{"compound": "RuSi", "space_group": "Pm-3m", "system": "free-standing 1.9 nm thick (100) film, 13 atomic layers, both faces Si-terminated", "method": "RPBE on rescaled r2SCAN geometries", "remark": "this method missed its lab check on elements' work functions", "work function [eV]": 5.27}
{"compound": "adsorbed Al(CH₃) on the (111) surface of molybdenum", "system": "supercell area of 1.2 nm²", "method": "rev-vdW-DF2", "eΦ at an adsorbate coverage of 0.8 per nm² [eV]": 4.08, "mean Bader charge per adsorbate at 0.8 per nm² [e]": 0.19, "eΦ at an adsorbate coverage of 2.5 per nm² [eV]": 3.85, "mean Bader charge per adsorbate at 2.5 per nm² [e]": 0.20, "eΦ at an adsorbate coverage of 4.2 per nm² [eV]": 3.77, "mean Bader charge per adsorbate at 4.2 per nm² [e]": 0.26}
{"compound": "initially clean Al(100) after adsorption of 25.1 O atoms per nm²", "system": "1.27 nm² supercell", "method": "rev-vdW-DF2//r2SCAN+rVV10", "remark": "a rebuilt layer, which a real surface needn't reach; r2SCAN+rVV10 missed its lab check on level shifts", "work function [eV]": 3.60, "ΔΦ relative to the unmodified surface [eV]": -0.83}
{"compound": "adsorbed SiCl on Si-terminated PtSi(011), with lattice axes ordered b < a < c", "system": "supercell area of 1.58 nm²", "method": "rev-vdW-DF2", "remark": "lies above a mixture of thinner and denser layers in rev-vdW-DF2", "eΦ at an adsorbate coverage of 5.1 per nm² [eV]": 5.37, "mean Bader charge per adsorbate at 5.1 per nm² [e]": 0.27}
{"compound": "pseudomorphic Pd on Al(111)", "system": "2 monolayers", "method": "r2SCAN+rVV10", "work function [eV]": 5.37, "shortest interfacial bond length to substrate Al [Å]": 2.50, "magnitude of the Hirshfeld spin population N↑ − N↓ per atom in the top layer [μ_B]": 0.00, "top-layer d-band centroid relative to the Fermi energy [eV]": -1.63}
{"compound": "Cu (copper)", "space_group": "Fm3̄m", "system": "unsupported (110) film with a thickness of 1.39 nm, made, 11 ML thick", "method": "PBEsol on rescaled r2SCAN geometries", "remark": "this method missed its lab check on elements' work functions", "work function [eV]": 4.41}
{"compound": "initially bare Rh(100), after adsorbing 3.5 O per nm²", "system": "1.15 nm² cell", "method": "RPBE//r2SCAN+rVV10", "remark": "r2SCAN+rVV10 missed its lab check on level shifts", "work function [eV]": 5.20, "ΔΦ relative to the unmodified surface [eV]": 0.28}
{"compound": "coherent epitaxial Rh film on Pd(100)", "system": "3-ML overlayer", "method": "r2SCAN+rVV10", "remark": "the program warned about an electronic state; the slab's magnetism may be an artefact", "work function [eV]": 5.06, "shortest interfacial bond length to substrate Pd [Å]": 2.73, "q_Bader per atom (first layer) [e]": 0.03, "magnitude of the Hirshfeld spin population N↑ − N↓ per atom in the top layer [μ_B]": 0.37, "top-layer d-band centroid relative to the Fermi energy [eV]": -1.68}